Computed values

## entrance-channel complex of the gas-phase MoCl$_5$ + Si(OH)(CH$_3$)(OSiH$_3$)$_2$ → Mo(OSi(CH$_3$)(OSiH$_3$)$_2$)Cl$_4$ + HCl reaction, doublet; second reactant: a molecular model of a silanol beside a methyl; surface modeled: a low-k organosilicate
r²SCAN-D4//ωB97X-D3(BJ) results
remark: not checked against measurements
enthalpy at 298 K with respect to the infinitely separated reactants: -68.8 kJ/mol

## N-doped 180° (010) domain wall (N on the O site) in the polar orthorhombic Pca2_1 phase of Hf$_{0.5}$Zr$_{0.5}$O$_2$, with the tetragonal pattern kept and the polar layers in register, cations ordered in planes that alternate along c, at +1% biaxial strain across the polar axis, charge -1, defect at (0.25, 0.75, 0.25) of the non-polar parent's cell, 3-fold O site, one defect per 53 Å² of wall, wall moving with oxygen staying in its cation tetrahedron
LDA on r²SCAN+rVV10 geometries results
remark: not checked against measurements; the wall slides freely from some places; uncorrected for its images' field, which can attract the wall
overall activation energy for the domain wall to cross the defect, easier direction: 0.392 eV
overall DW propagation barrier across the defect site (harder direction): 0.403 eV

## Si(100)-(2×1), with one H on each dimer atom, ordered monolayer of the alkyne C14H26 (Si-H* + R-C≡CH → Si-CH=CHR*, R = dodecyl), 3.38 molecules per nm², 2 per cell
optB88-vdW on rev-vdW-DF2 geometries results
remark: this kind of calculation missed its lab check; such changes were mostly too negative
work function shift ΔΦ on coating (vacuum-level step, excluding band bending): -0.85 eV

## amorphous HfO2 with 6.7 OH per nm², tetrakis(dimethylamido)titanium adsorbed, 1.19 nm² cell
transition-state theory on ωB97M-V//r²SCAN+rVV10 results
remark: not checked against measurements; includes a rearrangement of the surface; one patch of a glass that a learned potential made
molecular desorption activation energy from the local Arrhenius slope at 250 °C: 1.59 eV
log10 of the rate constant for non-dissociative desorption in s⁻¹ at 150 °C: 3.5
log10 of the rate constant for non-dissociative desorption in s⁻¹ at 250 °C: 7.1
log10 of the rate constant for non-dissociative desorption in s⁻¹ at 350 °C: 9.6
log10 of the rate constant for non-dissociative desorption in s⁻¹ at 450 °C: 11.3

## amorphous InGaZnO$_4$ with 6.9 OH groups/nm², surface In atom (bonded to 4 O, and to Cl of the adsorbate; 1.3 Å below the adsorbate-free surface's top heavy atom) beside intact adsorbed TiCl4, coverage 0.86 per nm²
r²SCAN ΔSCF on r²SCAN+rVV10 geometries results
remark: its lab check passed, but had no case like this; one small patch, and a learned potential made the glass; the surface is metastable, as it has a lower form; a bond of the surface opens
XPS chemical shift of In 3d5/2 from the substrate component: 0.73 eV
initial-state component of the In 3d5/2 binding energy shift with respect to the substrate line: 0.58 eV
In 3d5/2 final-state shift vs. the substrate line: 0.15 eV

## a free-standing (0001) film of 6 cation layers cut from α (corundum, R-3c) Ga2O3, indexed on a 5.0 × 5.0 × 13.4 Å cell, with 2 H2O taken up on each face per 22 Å² cell
r²SCAN+rVV10 results
remark: not checked against measurements
surface relaxation of the metal-layer spacing d_1,2 compared with the bulk crystal (first layer outermost, mean of both surfaces): -8.8 %
surface relaxation of the metal-layer spacing d_2,3 compared with the bulk crystal (first layer outermost, mean of both surfaces): 2.4 %
surface relaxation of the metal-layer spacing d_3,4 compared with the bulk crystal (first layer outermost, mean of both surfaces): -0.2 %

## reactant complex of the gas-phase reaction Ru(C2H5)Cp(CO) + Si(OH)(OSiH3)3 → RuH(OSi(OSiH3)3)(C2H5)Cp(CO), singlet; second reactant: a molecular model of a lone silanol; surface modeled: silica
ωB97M-V//ωB97X-D3(BJ) results
remark: not checked against measurements
enthalpy at 298 K with respect to the infinitely separated reactants: -46.1 kJ/mol

## OH-terminated α-cristobalite SiO$_2$(101) with 4.9 OH nm⁻² as single silanols, reaction O-SiH(NMe2)2* + NH2 → O-SiH(NMe2)(NMeCH2)* + NH3 (hydrogen abstraction by a radical; following O-H* + SiH(NMe2)3 → O-SiH(NMe2)2* + HNMe2; the grafted Si is bonded to one O of the surface), 1.63 nm² cell
rev-vdW-DF2//r²SCAN+rVV10 results
remark: not checked against measurements; no other adsorption site was searched
adsorption energy prior to reaction (negative values indicate binding): -0.27 eV

## a-InGaZnO (In:Ga:Zn = 1:1:2), Zn atom (neighbours O at 1.88, 1.88 and 2.01 Å; nearest metal Zn at 2.91 Å; 1.94 Å from the defect) at an O vacancy (charge +2; the missing O was bonded to 1 Ga and 2 Zn; nearest metals Zn at 1.9 Å, Zn at 2.1 Å, Ga at 2.6 Å, Ga at 3.1 Å and Zn at 3.2 Å)
r²SCAN ΔSCF results
remark: not checked against measurements; a learned potential made the glass; without the cell's charged background, about 0.2 eV higher per unit of positive charge
Zn 2p core-level binding energy shift relative to the Zn average in the defect-free film: 0.61 eV

## the reaction Al(C2H5)3Cl* + NiCl* → Al(C2H5)2Cl* + Ni(C2H5)Cl* on Al/Ni-terminated NiAl(110)
RPBE//rev-vdW-DF2 results
remark: this method puts whole depositions too far uphill
ΔE of reaction with adsorbates at infinite separation: -0.84 eV

## H/Cu(100) with 3.9 H atoms nm⁻² adsorbed on the originally clean surface, 1.01 nm² cell
r²SCAN+rVV10 results
remark: from a provisional projection
mean H-Cu ICOHP for added H bonded to 4 Cu: -0.97 eV
average covalent bond order ICOBI between H and Cu for newly added H bonded to 4 Cu: 0.12

## a-InGaZnO (In:Ga:Zn = 1:3:2) with one O atom replaced by N, at an O site originally bonded to Ga at 1.84 Å, Zn at 1.88 Å, In at 2.22 Å
r2SCAN results
remark: a learned potential made the glass; not checked against measurements, and a related check on crystals missed; one site in one model
ε(+/-) − E$_v$: 0.46 eV

## anatase TiO$_2$ (space group #141), vanadium replacing Ti
r²SCAN with HSE06 band edges results
remark: this method missed its lab check on levels
no-phonon line energy for hole trapping by the defect in charge state 0: 2.50 eV
reorganization energy for hole capture by the q = 0 defect: 0.75 eV
mean phonon energy of the q → q + 1 hole-capture transition with q = 0: 89 meV
lower bound on the Huang–Rhys factor S for hole capture in charge state 0: 8.5
ΔE$_b$ (classical, nonradiative hole capture, q = 0): 1.02 eV
emission FWHM at 300 K for hole capture in charge state 0: 0.63 eV

## Hf$_{0.5}$Zr$_{0.5}$O$_2$ + 6.25 at.% Al (cation basis), orthorhombic Pbca, antipolar, with 1.56% of O sites empty to balance the dopant charge, stress-free, one quasi-random Hf15Zr15Al2O63 cell
HSE06 on r²SCAN+rVV10 geometries results
remark: not checked against measurements
highest occupied energy level vs. that of the polar Pca2_1 polymorph, aligned on the anions: 0.02 eV
E$_{CBM}$ − E$_{CBM}$(polar Pca21 phase), aligned at the anions: 0.17 eV

## TiN(111) with θ(O) = 1 at the next N sites and θ(H) = 1/3 on top of the O, reaction O-H* + MoO2Cl2 → O-MoO2Cl* + HCl at a full inhibitor layer of trimethoxy(propyl)silane (bound by Si(nPr)(OMe)3 + H* → SiC5H13O2* + CH4O; 1.8 per nm²), less one molecule per cell,, 1.62 nm² cell, gas at 10 Pa
transition-state theory on optB88-vdW//r²SCAN+rVV10 results
remark: not checked against measurements; from a constrained structure, not a true saddle; the products lie above the transition state; with estimated vibrations
log10 of the site-normalized net reaction rate in s⁻¹ at 250 °C, with competing channels neglected: 4.2
log10 of the site-normalized net reaction rate in s⁻¹ at 400 °C, with competing channels neglected: 4.1
log10 of the site-normalized net reaction rate in s⁻¹ at 550 °C, with competing channels neglected: 3.7

## cubic SrTiO$_3$ (space group #221), W replacing Sr ($\mathrm{W_{Sr}}$), in the growth that favours it most, with chemical potentials relative to the elements of 0 eV for W and -3.9 eV for Sr
r²SCAN with HSE06 band edges results
remark: not checked against measurements
E$_{form}$ at the VBM (q = +4): -8.87 eV
E$_{form}$ at the VBM (q = +2): -3.37 eV
defect formation energy at mid-gap: -2.20 eV